crystal & symmetry & method & result \\
\hline
C9H16N2O4S & P21 & r²SCAN+rVV10 shifted to the HSE06 gap & refractive index n at 28° from [100] (λ = 589 nm) 1.61; b-axis refractive index at 589 nm 1.66; refractive index at 589 nm at 26° to the c axis 1.70 \\
Pa2N2Po & I4/mmm & r²SCAN & real relative permittivity (n² − k²) at 633 nm 11; imaginary part of the dielectric function at 633 nm 4.4 \\
HInS$_2$ & Pmn2$_1$, No. 31 & r²SCAN & hole effective mass along the c axis 0.82 m0; hole effective mass along the b axis 1.7 m0; effective hole mass parallel to a 3.6 m0 \\
BaFeNd$_2$S$_5$ & I4/mcm, No. 140 & r²SCAN & m*$_{DOS}$ (electrons) 6.4 m0; electron effective density of states (Nc) at 300 K 4.1e+20 cm^-3; energy distance to the next-lowest conduction band with the same spin orientation 0.02 eV; effective mass (holes) 3.7 m0; density of states effective mass of holes 3.9 m0; effective density of states in the valence band at 300 K 1.9e+20 cm^-3 \\
BInNa$_2$S$_4$ & I$\bar{4}$, No. 82 & r²SCAN & cell volume per atom 21.5 Å^3/atom \\
F$_8$HgLi$_2$Sn & Cmmm, No. 65 & r²SCAN & ΔE$_{hull}$ 55 meV per atom; cohesion energy 3.75 eV per atom; theoretical density 5.26 g cm⁻³; E$_{form}$ (SOC) -2.585 eV per atom \\
NiRuSn$_4$ & I4/mcm, No. 140 & r²SCAN & imaginary part of the interband dielectric function at 3 eV 17; imaginary part of the interband dielectric function at 5 eV 13 \\
Bi$_4$Ni$_2$Pd & C2/m, No. 12 & r²SCAN & maximum ρλ over the transport axes 28.1 ×10⁻¹⁶ Ω m² \\
STeTh & Pnma, No. 62 & HSE06 & calculated bandgap energy 0.71 eV \\
IrNb$_5$ & Cmmm, No. 65 & r²SCAN & shear modulus μ 83.8 GPa; Young's modulus (Y) 222 GPa; transverse contraction ratio 0.33; theoretical density 10.6 g cm⁻³; incompressibility K 212 GPa; universal anisotropy index (5G_V/G$_R$ + K$_V$/K$_R$ − 6) 0.21 \\
sodium hexafluoroarsenate & Fm$\bar{3}$m, No. 225 & r²SCAN & B/G ratio 2.43; longitudinal sound velocity v$_L$ 3.82 km/s; transverse sound velocity 1.97 km/s; mean sound velocity v$_m$ 2.20 km/s; Debye temp. 260 K; minimal lattice thermal conductivity (k$_{min}$) 0.68 W m-1 K-1 \\
MgO$_9$Ru$_2$Sr$_3$ & P2$_1$/c, No. 14 & r²SCAN & Ru 4d electron count per atom (filled states) 5.6; centre of gravity of the occupied Ru 4d states with respect to the top of the valence band -4.40 eV; O 2p electron count per atom (filled states) 5.1; centre of gravity of the occupied O 2p states with respect to the top of the valence band -2.90 eV \\